Simulation summary

HSE06 run on ScTi(BO3)2 (space group P21/c), elements: Sc and Ti finished: energy of the cheapest swap of Sc and Ti = 0.06 eV